Computed values

Task: estimate the RPBE on rescaled r2SCAN geometries result for interstitial boron (Bᵢ) diffusion in Ni₃Al (space group Pm-3m, cubic) (remark: not checked against measurements; run without spin, though r2SCAN would give the crystal moments).
Answer: migration barrier for diffusion in three dimensions (without zero-point energy) 2.31 eV and migration barrier for diffusion in three dimensions (with zero-point energy from r2SCAN) 2.27 eV

Q: What does r2SCAN+rVV10 on rescaled r2SCAN geometries give for C migration by the interstitial mechanism in Ta (space group Im-3m) (remark: the same calculation in r2SCAN missed its lab check on diffusivities)?
A: The migration barrier for diffusion in three dimensions (without zero-point energy) is 1.56 eV and the migration barrier for diffusion in three dimensions (with zero-point energy from r2SCAN) is 1.52 eV.

Task: estimate the PBEsol on rescaled r2SCAN geometries result for interstitial oxygen (Oᵢ) diffusion in IrAl (space group Pm-3m, cubic) (remark: not checked against measurements; the real crystal is probably full of vacancies, unlike this ideal one).
Answer: migration barrier for diffusion in three dimensions (without zero-point energy) 0.29 eV and migration barrier for diffusion in three dimensions (with zero-point energy from r2SCAN) 0.26 eV

Task: estimate the PBEsol on rescaled r2SCAN geometries result for B migration by the interstitial mechanism in WSi2 (space group I4/mmm) (remark: not checked against measurements).
Answer: migration barrier for diffusion in three dimensions (without zero-point energy) 2.25 eV and migration barrier for diffusion in three dimensions (with zero-point energy from r2SCAN) 2.22 eV

Task: estimate the RPBE on rescaled r2SCAN geometries result for B migration by the interstitial mechanism in Ti2AlC (space group P63/mmc) (remark: not checked against measurements).
Answer: migration barrier for diffusion in three dimensions (without zero-point energy) 2.66 eV and migration barrier for diffusion in three dimensions (with zero-point energy from r2SCAN) 2.69 eV

Task: estimate the r2SCAN+rVV10 on rescaled r2SCAN geometries result for N migration by the interstitial mechanism in Mo (space group Im-3m) (remark: the same calculation in r2SCAN missed its lab check on diffusivities).
Answer: migration barrier for diffusion in three dimensions (without zero-point energy) 0.85 eV and migration barrier for diffusion in three dimensions (with zero-point energy from r2SCAN) 0.83 eV

Task: estimate the PBEsol on rescaled RPBE geometries result for interstitial oxygen (Oᵢ) diffusion in Co (space group Fm-3m, cubic) (ferromagnetic) (remark: the same calculation in RPBE missed its lab check on diffusivities).
Answer: migration barrier for diffusion in three dimensions (without zero-point energy) 1.14 eV and migration barrier for diffusion in three dimensions (with zero-point energy from RPBE) 1.13 eV

Task: estimate the RPBE on rescaled r2SCAN geometries result for interstitial boron (Bᵢ) diffusion in Al₃Sc (space group Pm-3m, cubic) (remark: not checked against measurements).
Answer: migration barrier for diffusion in three dimensions (without zero-point energy) 1.55 eV and migration barrier for diffusion in three dimensions (with zero-point energy from r2SCAN) 1.51 eV

Task: estimate the r2SCAN+rVV10 on rescaled r2SCAN geometries result for Ar migration by the interstitial mechanism in TiN (space group Fm-3m) (at rest Ar takes a site of N and pushes that atom out) (remark: not checked against measurements; the small cell strains the interstitial, raising its energy; the small cell strains the saddle, raising its energy).
Answer: migration barrier for diffusion in three dimensions (without zero-point energy) 1.56 eV and migration barrier for diffusion in three dimensions (with zero-point energy from r2SCAN) 1.56 eV

Q: What does r2SCAN meta-GGA give for interstitial carbon (Cᵢ) diffusion in Cu (space group Fm-3m, cubic) (remark: this method missed its lab check on diffusivities)?
A: The migration barrier for diffusion in three dimensions (without zero-point energy) is 1.16 eV and the migration barrier for diffusion in three dimensions (with zero-point energy) is 1.13 eV.

Task: estimate the r2SCAN meta-GGA result for interstitial fluorine (Fᵢ) diffusion in Ta₂N (space group P-31m, trigonal) (remark: not checked against measurements; reaching this path from the most stable site may cost more).
Answer: migration barrier for diffusion in three dimensions (without zero-point energy) 1.23 eV and migration barrier for diffusion in three dimensions (with zero-point energy) 1.21 eV

Task: estimate the PBEsol on rescaled r2SCAN geometries result for interstitial helium (Heᵢ) diffusion in TiSi₂ (space group Fddd, orthorhombic) (remark: not checked against measurements).
Answer: migration barrier for diffusion in three dimensions (without zero-point energy) 0.24 eV and migration barrier for diffusion in three dimensions (with zero-point energy from r2SCAN) 0.21 eV